{"formula": "aluminum metaborate", "sg": "#14", "xc": "r2SCAN+rVV10", "G [GPa]": 52.9, "modulus of elasticity [GPa]": 129}
{"formula": "LuTi2B6", "sg": "#191", "xc": "r2SCAN", "G [GPa]": 244.8, "modulus of elasticity [GPa]": 543}
{"formula": "Tl2C15F2", "sg": "#1", "xc": "r2SCAN+rVV10", "G [GPa]": 70, "modulus of elasticity [GPa]": 171}
{"formula": "ScMgB", "sg": "#194", "xc": "r2SCAN", "G [GPa]": 44, "modulus of elasticity [GPa]": 111}
{"formula": "Cr3CP", "sg": "#63", "xc": "r2SCAN", "G [GPa]": 96, "modulus of elasticity [GPa]": 237}
{"formula": "lanthanum oxyiodide", "sg": "#166", "xc": "r2SCAN+rVV10", "G [GPa]": 18, "modulus of elasticity [GPa]": 46}
{"formula": "Rb2Pt4AgTl3", "sg": "#115", "xc": "r2SCAN", "G [GPa]": 19, "modulus of elasticity [GPa]": 52}
{"formula": "Rh2VGe", "sg": "I4/mmm", "xc": "r2SCAN", "G [GPa]": 87, "modulus of elasticity [GPa]": 230}
{"formula": "SrTe2", "sg": "#140", "xc": "r2SCAN", "G [GPa]": 21, "modulus of elasticity [GPa]": 52}
{"formula": "TmOs2", "sg": "P63/mmc", "xc": "PBE", "G [GPa]": 53.9, "modulus of elasticity [GPa]": 149}
{"formula": "Re2Al", "sg": "#139", "xc": "r2SCAN", "G [GPa]": 154, "modulus of elasticity [GPa]": 390}
{"formula": "La3MnP3Se", "sg": "#160", "xc": "r2SCAN", "G [GPa]": 31, "modulus of elasticity [GPa]": 80}